## IrMn3 in P6_3/mmc, +1.8% [1-100]/[0001] shear strain
PBE results
density of states within about 0.2 eV of the Fermi level: 1.111 states/eV per atom
energy relative to the unstrained cell: 1.924 meV/atom
shear stress: 2.958 GPa

## Zr5C2N3 in R-3m
PBEsol results
density of states within about 0.2 eV of the Fermi level: 0.238 states/eV per atom

## Pd2ThGe2 in I4/mmm
r2SCAN results
density of states within about 0.2 eV of the Fermi level: 0.415 states/eV per atom

## tetragonal CsO2, under biaxial strain of -3.6% in the (001) plane, other dimensions fixed
PBEsol results
density of states within about 0.2 eV of the Fermi level: 2.068 states/eV per atom
mean Fermi velocity: 1.049 10⁵ m/s
energy relative to the unstrained cell: 13.83 meV/atom
mean in-plane stress, positive in tension: -2.751 GPa